Computed values

At the N12 level, trigonal BaAl2SiSn (P3m1) shows an energy of formation of -0.15 eV/atom.
According to AM05, monoclinic GaB4As5 (Cm) (remark: doubtful: it includes the strain energy of another functional's geometry) has an energy of formation of 0.01 eV/atom.
At the HSE06 hybrid DFT level, orthorhombic Hf4N4SO (Cmmm) (remark: doubtful: it includes the strain energy of another functional's geometry) shows an energy of formation of -1.93 eV/atom.
At the DFT (PBEsol) level, cubic LiRb2Sb (F-43m) shows an energy of formation of -0.34 eV/atom.
According to r2SCAN meta-GGA, tetragonal MgCa4La (P4/mmm) has an energy of formation of 0.02 eV/atom.
According to r2SCAN meta-GGA, cubic Ca6Si2O (Fm-3m) has an energy of formation of -1.00 eV/atom.
According to DFT-LDA, monoclinic Ga4InAlP2Sb4 (Cm) (remark: doubtful: it includes the strain energy of another functional's geometry) has an energy of formation of -0.12 eV/atom.
According to DFT (PBEsol), tetragonal Li6SbAs (P4/mmm) (1/1 superlattice) has an energy of formation of -0.67 eV/atom.
According to MS1, trigonal zirconium molybdate (ZrMo2O8) (P-3m1) (remark: doubtful: it includes the strain energy of another functional's geometry) has an energy of formation of -2.45 eV/atom.
At the DFT (PBEsol) level, tetragonal AgTiZr4 (P4/mmm) shows an energy of formation of -0.03 eV/atom.
At the DFT (PBEsol) level, monoclinic SrBa5S2Se4 (C2/m) shows an energy of formation of -2.09 eV/atom.
At the SCAN level, cubic Cu3Cr (Pm-3m) (remark: not the ground state; doubtful: it includes the strain energy of another functional's geometry) shows an energy of formation of 0.11 eV/atom.